DFT results

monoclinic RbCl5 (Cm) | r²SCAN+rVV10 | formation energy from the elements -0.90 eV/atom
NiCr3(SO4)6 (R3) | r2SCAN | formation energy from the elements -1.61 eV/atom